ωB97M-V//ωB97X-D3(BJ) run on gas-phase dissociation Sb2⁺ → Sb⁺ + Sb, parent molecule: diantimony (remark: not checked against measurements; an atom's spin-orbit lowering may be too small) finished: dissociation energy at 0 K = 2.87 eV
r2SCAN+rVV10 run on otherwise H-covered Ge(110), band of the Si-H stretch of SiH bonded to Ge (mixed with the Ge-H stretch of GeH bonded to three Ge; one mode per cell) at the reacting site after the step SiH3* → SiH* + H2(g) (at two bonded surface atoms (Ge-SiH3 and Ge-H)), 1.4 nm² cell (remark: not checked against measurements; this method's intensities are noisy on Si and Ge, and weak ones by twofold or more; the product may have lower forms) finished: out-of-plane IR intensity per cell = 0.1 km/mol
r2SCAN on r2SCAN+rVV10 geometries run on slab model of the monoclinic ZrO₂ (001) surface (P21/c, free-standing, 6 cation layers), unpassivated (remark: not checked against measurements) finished: surface energy σ (mean of both faces) = 1.58 J/m2, E − E(bulk monoclinic P21/c) = 441.2 meV per cation, magnitude of the vacuum-level step across the film = 0.00 eV
PBE0-D3(BJ) run on gas-phase reaction SnH3(SH) → SnH2 + H2S finished: magnitude of the imaginary frequency at the transition state = 1023 cm-1, R_TS(Sn-H) for bond breaking = 1.787 Å, R_TS(Sn-S) for bond breaking = 2.668 Å, r‡(S···H), forming = 1.834 Å